Calculated properties

1. Pt3Si (P4/mbm): DFT-r2SCAN volume-normalised absorption cross-section of a small spherical particle in water over 400–700 nm 12 μm²/μm³, volume-normalised absorption cross-section of a small spherical particle in water over 700–1350 nm 3.2 μm²/μm³
2. BaAg2CuF6 (P21/c): r²SCAN+U EFG V_zz (Cu) -22.4 ×10²¹ V/m², (V_xx − V_yy)/V_zz at the Cu site 0.16, unsigned quadrupole coupling constant (QCC) of Cu 119 MHz, maximum copper nuclear quadrupole resonance (NQR) frequency 59.8 MHz
3. KNiGa2(PO4)3·2H2O (C2/c): r²SCAN+U average K Bader charge 0.91 e, average Ni Bader charge 1.42 e, average Ga Bader charge 2.09 e, average H Bader charge 0.63 e, average P Bader charge 3.88 e, average O Bader charge -1.48 e
4. BiThNSe2 (P4/nmm): r²SCAN+rVV10 DOS effective mass m_d* of the conduction band 0.88 m0, N_C (300 K) 2.1e+19 cm^-3, gap to the next-higher conduction band 0.00 eV, effective mass of holes 1.5 m0, hole DOS mass m_dh 2.7 m0, N_V (300 K) 1.1e+20 cm^-3
5. Mg3Cr4(PO4)6 (P-1): r²SCAN+U conduction-band effective mass at 3° from the a axis 2.4 m0, conduction-band effective mass at 14° from [111] 12 m0
6. ScMn6Ge6 (Immm): DFT-r2SCAN magnetic moment 1.0 Bohr magnetons per atom
7. PrPtSn (P-62m): DFT-r2SCAN wavelength of the dip in R(λ) 510 nm, reflectivity at the dip wavelength 43 %
8. Ba4IrAuBr2 (P2/m): r²SCAN+rVV10 Fermi-level density of states g(E_F) in the presence of SOC 0.70 per eV per atom